Compound  Symmetry  System  Functional  Remark  Result
Mn3Sn  -  thin (10-10)-oriented layer, about 9 Å thick, with Ge for the outermost Sn  HSE  -  calculated band gap 0.00 eV
RuRh3Co2  P3m1  (11-20) surface, 6.6 Å film  HSE  -  net magnetic moment 1.52 μB per atom
Ba2LaFeO6  Fm-3m  -  mBEEF  not the ground state  largest spin moment on one atom 2.541 μB
RhNi3Al4  P4/mmm  Cu substituting for Ni (site 1 of 2), 1 in 12  r²SCAN  -  substitution energy 0.83 eV
MgCdZn2Te4  Pm  As substituting for Te (next to 1 Cd, 2 Mg and 1 Zn), 6.25% As  r2SCAN+D3(BJ)-ATM  doubtful  net spin moment of the cell 0.500 μB; largest spin moment on one atom 0.099 μB
Nb2Mn3Ge  P6_3/mmc  -  MACE-MPA-0 (machine-learned potential)  -  elastic constant C44 51.42 GPa; Poisson's ratio (Hill average) 0.334
InAlTe2  R3m  -  r2SCAN+SOC  -  volume 28.7 Å³ per atom
triiron aluminide  P6_3/mmc  (10-10) slab, 8.8 Å film  BLYP  -  net magnetic moment 1.65 μB per atom
YRh2Zn4  P4_2/mnm  -  PET-OMat-S (machine-learned potential)  -  shear modulus (Hill average) 19.69 GPa; Young's modulus (Hill average) 55.61 GPa; elastic constant C11 116.1 GPa; elastic constant C12 94.00 GPa; elastic constant C13 97.53 GPa; elastic constant C33 147.6 GPa
YHfP2  -  thin (11-20)-oriented layer, about 8 Å thick (on the ordered crystal's own axes), with Lu for the outermost Y  HSE  -  density of states within about 0.2 eV of the Fermi level 0.321 states/eV per atom
Ca6Pd2Ge  P-62m  (10-10) slab, 20.1 Å film  HSE  -  work function 2.76 eV
Al7P2As5  Cm  neutral As vacancy (site 3 of 5), 42-atom cell, from the pure elements  r2SCAN+D3(BJ)  doubtful: it includes the strain energy of another functional's geometry  formation energy 4.61 eV
YHf2Rh3  P4/mmm  neutral Rh vacancy (13-fold site), 24-atom cell  HSE  -  density of states within about 0.4 eV of the Fermi level 0.538 states/eV per atom
Ag2Au6Sn  Imm2  -  SevenNet-l3i5 (machine-learned potential)  -  transverse speed of sound in a polycrystal 0.614 km/s; elastic Debye temperature 78.56 K
Bi2WO6  P42/mnm  neutral Bi vacancy, 36-atom cell, from the pure elements  r²SCAN  doubtful  formation energy 4.54 eV
GdCu2Ge2  I4/mmm  (100) slab, 8.1 Å film  r²SCAN  -  net magnetic moment 1.51 μB per atom
IrGe2  Fm-3m  (110) surface, 12.5 Å film  LDA  -  work function 4.58 eV
LaVOSe2  C2/m  Co substituting for V (12-fold site), 1 in 6  r²SCAN  -  substitution energy 2.56 eV
Sc2CS  R-3m  neutral Sc vacancy, 28-atom cell  GGA-PBEsol  -  density of states within about 0.4 eV of the Fermi level 0.399 states/eV per atom
Co7Cu  R-3m  -  PET-OMat-S (machine-learned potential)  -  formation energy 0.04 eV per atom
HfCu4Zn4  I4/mmm  (100) surface, 8.4 Å film  vdW-DF2  doubtful  density of states within about 0.2 eV of the Fermi level 0.376 states/eV per atom
Hf5TaRu6  Immm  neutral Ta on the Hf site (site 1 of 3), 24-atom cell  SCAN+rVV10  -  density of states within about 0.4 eV of the Fermi level 0.620 states/eV per atom
Mo2IrCo  P4/mmm  Ni substituting for Co, 1 in 8  r2SCAN+rVV10  -  density of states within about 0.4 eV of the Fermi level 0.711 states/eV per atom
CuZnAs  F-43m  (110) surface, 6.1 Å film  r2SCAN+rVV10  -  density of states within about 0.2 eV of the Fermi level 0.216 states/eV per atom